Within r2SCAN, triclinic Li2MgFeSi5O13 [P-1] is found to have an incompressibility of 80 GPa.
Within r2SCAN, monoclinic Ag2ZrSe3 [C2/m] is found to have an incompressibility of 39 GPa.
orthorhombic MgPt2Si [Cmcm] was studied in r2SCAN, where its incompressibility equals 157 GPa.
tetragonal Co4Zn [I4/m] was studied in r2SCAN, where its incompressibility equals 177 GPa.
Mg4RhAg3 [P4/mmm] was studied in r²SCAN+rVV10, where its incompressibility equals 84 GPa.
Sr3Ga2 [C2/c] was studied in r²SCAN+rVV10, where its incompressibility equals 29 GPa.
Within r2SCAN, orthorhombic Ba2CuO3 [Immm] is found to have an incompressibility of 91 GPa.
orthorhombic K3Tl3Bi2 [Cmcm] was studied in r²SCAN+rVV10, where its incompressibility equals 18 GPa.
V13Cr3 [Amm2] was studied in r2SCAN, where its incompressibility equals 205 GPa.
D024 HfPd3 [P6_3/mmc] was studied in r²SCAN+rVV10, where its incompressibility equals 205 GPa.
orthorhombic Sc3Ni2Si3 [Cmcm] was studied in r2SCAN, where its incompressibility equals 130 GPa.
Within r²SCAN+rVV10, Pd3Se2 [R32] is found to have an incompressibility of 105 GPa.
tetragonal V3W5 [P4/mmm] was studied in r2SCAN, where its incompressibility equals 274 GPa.
Within r2SCAN, orthorhombic Sc11Cu4In9 [Cmmm] is found to have an incompressibility of 79 GPa.
orthorhombic Sr2ZnS3 [Pnma] was studied in r²SCAN+rVV10, where its incompressibility equals 55 GPa.
tetragonal ordered ZnSn0.5Si0.5As2 [I-4] was studied in r2SCAN, where its incompressibility equals 69 GPa.
monoclinic RbScSnO4 [Pm] was studied in r2SCAN, where its incompressibility equals 72 GPa.
rhombohedral ZnGaPS [R3m] was studied in r2SCAN, where its incompressibility equals 82 GPa.
Within r2SCAN, hexagonal CaMg3Ag2 [P6/mmm] is found to have an incompressibility of 46 GPa.
K4SnCl6 [R-3c] was studied in r²SCAN+rVV10, where its incompressibility equals 19 GPa.
Within r2SCAN, hexagonal ordered YTe0.25S0.75 [P6_3/mmc] is found to have an incompressibility of 88 GPa.
Within r²SCAN+rVV10, trigonal ordered Mg0.8Hg0.2Se [P3m1] is found to have an incompressibility of 51 GPa.
Within r2SCAN, orthorhombic BaCuInS3 [Cmcm] is found to have an incompressibility of 58 GPa.
Within r2SCAN, Gd8Lu7ScO24 [P-1] is found to have an incompressibility of 162 GPa.
Within r2SCAN, Sr2PdIn6 [P-3m1] is found to have an incompressibility of 49 GPa.
trigonal LiOs2O6 [P321] was studied in r2SCAN, where its incompressibility equals 215 GPa.
Within r2SCAN, monoclinic Ca3ReO6 [P2_1/c] is found to have an incompressibility of 129 GPa.
tetragonal Ag2CdSiSe4 [I-42m] was studied in r²SCAN+rVV10, where its incompressibility equals 58 GPa.
trigonal ZrTeSe [P3m1] was studied in r²SCAN+rVV10, where its incompressibility equals 30 GPa.
Within r²SCAN+rVV10, monoclinic RbCu2Sb2 [C2/m] is found to have an incompressibility of 33 GPa.
tetragonal KSn2Br5 [I4/mcm] was studied in r²SCAN+rVV10, where its incompressibility equals 17 GPa.
Mg2Ti7O15 [P21/m] was studied in r2SCAN, where its incompressibility equals 183 GPa.